Simulation summary

| crystal | method | remark | result |
|---|---|---|---|
| S-site Cl in free-standing 2H-MoS2 single layer | HSE06 | not checked against measurements | E_f(q=0), references Cl2 gas and α-S 1.31 eV |
| S-site Sb in free-standing 2H-WS2 single layer | HSE06 | not checked against measurements | E_f (q = 0) vs. solid Sb and α-S 2.88 eV |
| WSe2 (2H, freestanding monolayer, 2% biaxial tension) with Nb in place of one W atom | r2SCAN+rVV10 | a lower bound, as the guest's own compounds aren't counted; not checked against measurements | neutral defect formation energy (W-rich, Nb from bcc Nb) -1.11 eV; neutral defect formation energy (Se-rich, Nb from bcc Nb) -2.69 eV |
| cadmium on the boron site in freestanding monolayer h-BN | r2SCAN+rVV10 | depends on the cell's size; a lower bound, as the guest's own compounds aren't counted; not checked against measurements | uncharged-defect formation energy (B-rich, μ_Cd from bulk hcp Cd) 8.45 eV; uncharged-defect formation energy (N-rich, μ_Cd from bulk hcp Cd) 5.76 eV |